DFT results

Calculations on the third TS of the aqueous Y(OH)$_{2}$(H$_{2}$O)-OY(OH)$_{2}$(H$_{2}$O) + H$_{3}$PO$_{4}$ reaction (Y-O bond-breaking pathway, cluster model of Y$_{2}$O$_{3}$) (3 further explicit waters, etchant at 1 mol/L, a path on which the metal first binds the new group; at this point: Y-O breaks) with ωB97M-V/SMD//B3LYP-D4 yield an Y(central)–O(leaving) Wiberg index of 0.10, an IAO atomic charge at the Y centre of 1.43 e and a q$_{IAO}$(leaving O) of -0.68 e.